DFT results

Compound  Symmetry  Case  Functional  Remark  Result
MoP (molybdenum phosphide)  #187  freestanding (10-10) thin film (t = 1.12 nm), thickness: 8 atomic layers, non-equivalent faces, top termination: P, top-side adsorbate: H (ordered, 9.7 atoms/nm²), T = 300 K, J ∥ [0001]  DFT (r2SCAN)  not checked against measurements  ballistic conductance per unit width 6.76 G₀/nm; ballistic conductance per unit area 0.467 ×10¹⁵ S/m²; ballistic conductance per unit area relative to bulk 0.637; conductivity relative to bulk at the same constant relaxation time 0.363; ballistic conductance relative to the clean film along the same crystal direction 0.839
gas-phase dissociative electron attachment e⁻ + TaEtCl → TaCl⁻ + C2H5  -  -  CCSD(T)//ωB97X-D3(BJ)  not checked against measurements; a ground state's spin is unsure; spin-contaminated  0 K thermochemical limit for the reaction 1.99 eV